Within r2SCAN+rVV10, antipolar orthorhombic Pbca HfO2 with a lutetium cation fraction of 6.25% and a compensating oxygen-vacancy concentration of 1.56% of O sites (clamped to the polar phase's (001) plane at -2% biaxial strain, in its own lowest orientation, one quasi-random Hf30Lu2O63 cell) is found to have a V/N_cation of 33.13 Å^3 and a half the trace of the in-plane stress tensor (tensile positive) of -0.1 GPa.
Within r2SCAN+rVV10, polar Pca2₁ HfO2 containing Tm on 6.25% of cation sites together with compensating O-site vacancies on 1.56% of O sites (stress-free, one quasi-random Hf30Tm2O63 cell, lowest unconstrained path found for polarization reversal in 32 formula units) (remark: 4f levels left out) is found to have a saddle-point volume per cation site of 33.16 Å^3 and a computed band gap E_g (at the transition state) of 3.8 eV.
Within r2SCAN+rVV10, Mg-Ti co-doped wurtzite GaN with 8.33% Mg and 8.33% Ti on the cation sites ((0001) film at 0% biaxial strain, one quasi-random Ga40Mg4Ti4N48 cell, lowest unconstrained path found for polarization reversal in 48 formula units) is found to have a saddle-point volume per cation site of 23.37 Å^3, a ratio of lattice constants c/a at the transition state of 1.641 and a computed band gap E_g (at the transition state) of 2.1 eV.
Pca2₁ ZrO2 ((011) film at +1% biaxial strain, lowest unconstrained path found for polarization reversal in 32 formula units) was studied in r2SCAN+rVV10 (remark: the saddle is unconfirmed), where its saddle-point volume per cation site equals 33.68 Å^3 and its computed band gap E_g (at the transition state) equals 4.6 eV.
Within r2SCAN+rVV10, h-BN-like ZnO with 8.33% Ga and 4.17% compensating vacancies on the cation sublattice, constrained to be planar (stress-free, one quasi-random Zn42Ga4O48 cell) is found to have a V/N_cation of 22.23 Å^3 and a ratio of lattice constants c/a of 1.297.
(In, Y) co-doped layered hexagonal AlN with 8.33% In and 8.33% Y on the cation sites, layers held flat (stress-free, one quasi-random Al40In4Y4N48 cell) was studied in r2SCAN+rVV10, where its V/N_cation equals 21.45 Å^3 and its ratio of lattice constants c/a equals 1.282.
Within r2SCAN+rVV10, La- and Nb-codoped o-HfO2 (Pca2₁), La at 6.25% and Nb at 6.25% of the cation sublattice ((001) film at 0% biaxial strain, one quasi-random Hf28La2Nb2O64 cell, uniform polarization reversal with the polar and spacer layers swapping roles) is found to have a saddle-point volume per cation site of 33.79 Å^3 and a computed band gap E_g (at the transition state) of 3.7 eV.
antipolar orthorhombic (Pbca) Hf0.5Zr0.5O2 with La on 3.12% of the cation sites and H on 1.56% of the anion sites (stress-free, one quasi-random Zr16Hf15LaO63H cell) was studied in r2SCAN+rVV10, where its V/N_cation equals 33.57 Å^3.
antipolar orthorhombic (Pbca) ZrO2 with La on 12.5% of the cation sites and compensating vacancies on 3.12% of the O sites (clamped to the polar phase's (001) plane at 0% biaxial strain, in its own lowest orientation, one quasi-random Zr28La4O62 cell) was studied in r2SCAN+rVV10, where its V/N_cation equals 35.13 Å^3 and its half the trace of the in-plane stress tensor (tensile positive) equals 0.8 GPa.
Within r2SCAN+rVV10, Sn-substituted Pca2₁ HfO2, 6.25% of cation sites ((111) film at +2% biaxial strain, one quasi-random Hf30Sn2O64 cell, uniform polarization reversal through the tetragonal structure) (remark: the tetragonal structure is distorted) is found to have a saddle-point volume per cation site of 33.77 Å^3 and a computed band gap E_g (at the transition state) of 4.7 eV.
Within r2SCAN+rVV10, layered hexagonal (held flat) GaN with Be on 25% of the cation sites and Ge on 25% of the cation sites (stress-free, one quasi-random Ga24Be12Ge12N48 cell) is found to have a V/N_cation of 20.78 Å^3 and a ratio of lattice constants c/a of 1.525.
Be-Zr co-doped wurtzite AlN with 8.33% Be and 8.33% Zr on the cation sites (stress-free, one quasi-random Al40Be4Zr4N48 cell, uniform polarization reversal through the layered hexagonal structure) was studied in r2SCAN+rVV10, where its saddle-point volume per cation site equals 20.03 Å^3, its ratio of lattice constants c/a at the transition state equals 1.287 and its computed band gap E_g (at the transition state) equals 2.3 eV.